First-principles data

amorphous In-Ga-Zn oxide (In:Ga:Zn = 4:1:1), O atom (bonded to 3 In and 1 Ga; 3.85 Å from the defect) at interstitial H (charge -1; as H on metal; nearest metals In at 1.7 Å, In at 2.1 Å, In at 3.1 Å, Ga at 3.2 Å and Ga at 3.4 Å) by r²SCAN (remark: not checked against measurements; a learned potential made the glass; usually not the lowest form at this charge; without the cell's charged background, about 0.2 eV higher per unit of positive charge; with the core hole its sign may differ) → initial-state O 1s core-level shift (CLS) from the mean O binding energy in the defect-free film 0.67 eV, defect-induced initial-state shift in the O 1s binding energy of the same atom 0.07 eV
Al2SiO5/GaN(0001) interface, model's only O atom bonded to one Al and one Ga in the amorphous Al2SiO5 in a stack by PBEsol on HSE06 geometries (remark: atoms' shifts narrowly missed their lab check; one small model of the interface) → O 1s initial-state CLS with respect to the average line position in the a-Al2SiO5 interior -0.87 eV
amorphous indium-zinc oxide (1:2 In:Zn), O atom (bonded to 1 In and 3 Zn; 3.41 Å from the defect) at interstitial H (charge +1; as a hydroxyl; nearest metals Zn at 2.4 Å, Zn at 2.6 Å, Zn at 2.6 Å, In at 2.7 Å and Zn at 2.8 Å) by r²SCAN (remark: not checked against measurements; a learned potential made the glass; without the cell's charged background, about 0.2 eV higher per unit of positive charge; with the core hole its sign may differ) → initial-state O 1s core-level shift (CLS) from the mean O binding energy in the defect-free film 0.51 eV, defect-induced initial-state shift in the O 1s binding energy of the same atom 0.42 eV
amorphous indium-zinc oxide (1:3 In:Zn), O atom (bonded to 3 In and 1 Zn; 3.17 Å from the defect) at an O vacancy holding two H (charge 0; as two H on metals; the missing O was bonded to 3 In and 1 Zn; nearest metals In at 2.1 Å, Zn at 2.1 Å, In at 2.2 Å, In at 2.6 Å and Zn at 2.9 Å) by r²SCAN (remark: not checked against measurements; a learned potential made the glass; with the core hole its sign may differ) → initial-state O 1s core-level shift (CLS) from the mean O binding energy in the defect-free film -0.15 eV, defect-induced initial-state shift in the O 1s binding energy of the same atom -0.06 eV
non-crystalline Ga2O3, O atom (bonded to 3 Ga; 3.81 Å from the defect) at an O vacancy (charge +2; the missing O was bonded to 3 Ga; nearest metals Ga at 2.1 Å, Ga at 2.4 Å, Ga at 3.0 Å, Ga at 3.2 Å and Ga at 3.5 Å) by r²SCAN (remark: not checked against measurements; a learned potential made the glass; the structure isn't a minimum in HSE06; includes a lasting rearrangement of the glass; without the cell's charged background, about 0.2 eV higher per unit of positive charge; with the core hole its sign may differ) → initial-state O 1s core-level shift (CLS) from the mean O binding energy in the defect-free film 0.58 eV, defect-induced initial-state shift in the O 1s binding energy of the same atom 0.02 eV
amorphous indium-gallium oxide (3:1 In:Ga), O atom (bonded to 3 In and 1 Ga; 2.98 Å from the defect) at an O vacancy (charge 0; the missing O was bonded to 1 In and 2 Ga; nearest metals Ga at 1.6 Å, Ga at 1.9 Å, In at 2.0 Å, Ga at 3.2 Å and In at 3.2 Å) by r²SCAN (remark: not checked against measurements; a learned potential made the glass; with the core hole its sign may differ) → initial-state O 1s core-level shift (CLS) from the mean O binding energy in the defect-free film -0.14 eV, defect-induced initial-state shift in the O 1s binding energy of the same atom 0.12 eV
amorphous gallium-zinc oxide (1:1 Ga:Zn), O atom (bonded to 1 Ga and 3 Zn; 2.64 Å from the defect) at an O vacancy holding two H (charge 0; as two H on metals; the missing O was bonded to 2 Ga and 1 Zn; nearest metals Ga at 1.8 Å, Zn at 1.9 Å, Ga at 2.2 Å, Zn at 3.2 Å and Ga at 3.2 Å) by r²SCAN (remark: not checked against measurements; a learned potential made the glass; with the core hole its sign may differ) → initial-state O 1s core-level shift (CLS) from the mean O binding energy in the defect-free film -0.09 eV, defect-induced initial-state shift in the O 1s binding energy of the same atom -0.14 eV
amorphous In-Ga-Zn oxide (In:Ga:Zn = 3:1:1), O atom (bonded to 1 In, 1 Ga and 1 Zn; to 1 In and 2 Ga without the defect; 3.77 Å from the defect) at interstitial H (charge -1; as a hydroxyl; nearest metals Zn at 2.5 Å, Ga at 2.5 Å, Zn at 2.5 Å, In at 2.6 Å and In at 2.8 Å) by r²SCAN (remark: not checked against measurements; a learned potential made the glass; it may ionize in a larger cell; metals trap two of the electrons, and in HSE06 such forms are almost never as stable as charge +1; includes a lasting rearrangement of the glass; without the cell's charged background, about 0.2 eV higher per unit of positive charge; with the core hole its sign may differ) → initial-state O 1s core-level shift (CLS) from the mean O binding energy in the defect-free film -0.48 eV, defect-induced initial-state shift in the O 1s binding energy of the same atom -0.69 eV